DFT results

According to DFT-HSE06, a complex of one oxygen vacancy and 2 hydrogen atoms near the interface of Al₂O₃ on GaN(0001) (a-Al₂O₃/GaN(0001) Ga-face, interface 1, 1.1 Å into the a-Al₂O₃) (remark: one site in one model; a metastable level; the passivant doesn't stay bonded at the defect; includes a wider rearrangement of the stack; this method missed its lab check) has a transition level above valence band of GaN (+4/+3) of 1.83 eV.
According to DFT-r2SCAN, a V_O–H complex near the SiO₂/polar GaN interface (a-SiO₂/GaN(0001) Ga-face, interface 1, 5.8 Å into the a-SiO₂) (remark: one site in one model; one charge is only metastable; the same calculation in HSE06 missed its lab check) has a transition level above valence band of GaN (+1/0) of 2.97 eV and a transition level above valence band of GaN (+1/-1) of 2.57 eV.
According to TASK, an interfacial N dangling bond backed by three Ga, with F added, in Al₂SiO₅/GaN(0001) (depth 1.2 Å in the GaN, N-polar (0001̄) face against Al₂SiO₅, interface 2) (remark: one site in one model; one charge is only metastable; a lower structure may be missing; the carrier is trapped on other atoms nearby; the same calculation in HSE06 missed its lab check) has a transition level above valence band of GaN (+2/+1) of -0.96 eV.
At the HISS level, the O_N defect near the interface of Si₃N₄ with the polar faces of GaN (depth 1.4 Å in the GaN, Ga-polar (0001) face against Si₃N₄, interface 1) (remark: one site in one model; one charge is only metastable; the same calculation in HSE06 missed its lab check) shows a transition level above valence band of GaN (+1/-1) of 4.22 eV.